Simulation summary

Q: What does DFT-PBEsol give for the (100) facet of orthorhombic intermetallic Li6Au (No. 63)?
A: The E_vac − E_F is 2.97 eV.

Q: What does Boltzmann equation in r2SCAN+rVV10, with Ga's mass set to 114.8 give for GaSn2Sb (I-42d) (temperature: 300, mass of: Ga, mass: 114.8)?
A: The mean relative phonon linewidth at 300 K (BTE, r2SCAN, one element's mass changed) is 0.92 %, the coherence fraction κ_C/(κ_P + κ_C) at 300 K from r2SCAN BTE calculations with one element's mass modified is 1.28 %, the 4-phonon to total scattering rate ratio τ_4ph⁻¹/τ_tot⁻¹ for heat-carrying modes with one element's mass rescaled (phonon BTE, r2SCAN, 300 K) is 15.4 % and the mean free path above which phonons carry half of the heat at 300 K (Boltzmann transport equation, r²SCAN, altered mass for one element) is 267.0 nm.

Q: What does DFT-HSE06 give for tetragonal lanthanum zinc oxide (La2ZnO4) (No. 138)?
A: The calculated bandgap is 3.09 eV.

Q: What does r2SCAN+U give for the (010) facet of monoclinic MnGeO3?
A: The surface energy γ is 0.80 J m⁻².

Task: estimate the DFT-r2SCAN result for cubic intermetallic RuZn6 (No. 225).
Answer: mass density 7.85 g/cm^3, E_hull (compound itself excluded from the hull) -36 meV atom⁻¹, E_coh per atom 2.31 eV atom⁻¹ and electronic density of states at the Fermi level N(E_F) 0.41 per eV per atom

Q: What does r2SCAN+U+rVV10 give for rhombohedral magnesium titanium fluoride (MgTiF6) (No. 148)?
A: The minimum energy separation to the next conduction band for states near the CBM is 0.00 eV, the effective electron mass m_n* in the direction of lowest mass is 42.87 m₀, the effective electron mass m_n* in the direction of largest mass is 43.21 m₀, the magnitude of the exchange splitting of the conduction band edge is 0.00 eV, the CB to CB+1 separation ΔE at the CBM k-point is 0.05 eV and the smallest separation ΔE_min to the next band for near-edge hole states is 0.00 eV.

Q: What does DFT-r2SCAN give for the (111) facet of cubic aluminum molybdenum sulfide (AlMo4S8) (No. 216) (remark: may be polar)?
A: The surface energy γ is 0.90 J m⁻².

Q: What does DFT-r2SCAN give for cubic thulium osmium germanide (Tm4Os7Ge6) (No. 229)?
A: The volume is 16.6 Å^3/atom.